{"formula": "Ca2Ni3CuSi2", "sg": "P3m1", "case": "neutral Si vacancy (next to 3 Cu and 3 Ni), 32-atom cell", "xc": "DFT (r2SCAN)", "average nearest-neighbor outward relaxation at the defect site [Å]": -0.022, "largest host-atom relaxation distance [Å]": 0.057}
{"formula": "ordered In0.875Ga0.125Se0.75S0.25", "sg": "P1", "case": "V_{In}^{0} center (site 5 of 7), 32-atom cell", "xc": "r²SCAN+D3(BJ)", "average nearest-neighbor outward relaxation at the defect site [Å]": -0.404, "largest host-atom relaxation distance [Å]": 1.496}
{"formula": "RhZn2Al6", "sg": "P31m", "case": "V_{Al}^{0} center (4-fold site), 27-atom cell", "xc": "DFT (r2SCAN)", "average nearest-neighbor outward relaxation at the defect site [Å]": 0.033, "largest host-atom relaxation distance [Å]": 0.130}
{"formula": "NaLa2FeO6", "sg": "R-3", "case": "Fe_{La}^{0} center, 30-atom cell", "xc": "DFT (r2SCAN)", "average nearest-neighbor outward relaxation at the defect site [Å]": -0.116, "largest host-atom relaxation distance [Å]": 0.538}
{"formula": "CaSeO4", "sg": "I41/a", "case": "V_{Ca}^{0} center, 24-atom cell", "xc": "DFT (r2SCAN)", "average nearest-neighbor outward relaxation at the defect site [Å]": 0.047, "largest host-atom relaxation distance [Å]": 0.219}
{"formula": "GaAl6P3As4", "sg": "Imm2", "case": "V_{Al}^{0} center (site 1 of 6), 28-atom cell", "xc": "DFT (r2SCAN)", "average nearest-neighbor outward relaxation at the defect site [Å]": 0.013, "largest host-atom relaxation distance [Å]": 0.020}
{"formula": "AgCu4AuSn2", "sg": "Amm2", "case": "Cu_{Au}^{0} center, 32-atom cell", "xc": "DFT (r2SCAN)", "average nearest-neighbor outward relaxation at the defect site [Å]": -0.078, "largest host-atom relaxation distance [Å]": 0.131}
{"formula": "CrPt2Al", "sg": "P4/mmm", "case": "V_{Al}^{0} center, 32-atom cell", "xc": "DFT (r2SCAN)", "average nearest-neighbor outward relaxation at the defect site [Å]": -0.012, "largest host-atom relaxation distance [Å]": 0.117}
{"formula": "CaTi2O4-type MgCr2O4", "case": "V_{O}^{0} center (next to 3 Cr and 2 Mg), 42-atom cell", "xc": "hybrid DFT (HSE06)", "remark": "not the ground state", "average nearest-neighbor outward relaxation at the defect site [Å]": 0.048, "largest host-atom relaxation distance [Å]": 0.198}
{"formula": "ScNiF5", "sg": "C2/c", "case": "Ni_{Sc}^{0} center, 28-atom cell", "xc": "DFT (r2SCAN)", "remark": "not the ground state", "average nearest-neighbor outward relaxation at the defect site [Å]": 0.043, "largest host-atom relaxation distance [Å]": 0.181}
{"formula": "Ti4GaSiC2", "sg": "P-6m2", "case": "neutral Si-on-C antisite, 32-atom cell", "xc": "DFT (r2SCAN)", "average nearest-neighbor outward relaxation at the defect site [Å]": 0.173, "largest host-atom relaxation distance [Å]": 0.192}
{"formula": "Cd2Zn4S3Se3", "sg": "Pmm2", "case": "V_{Cd}^{0} center (next to 2 S and 2 Se), 24-atom cell", "xc": "DFT (r2SCAN)", "average nearest-neighbor outward relaxation at the defect site [Å]": -0.139, "largest host-atom relaxation distance [Å]": 0.150}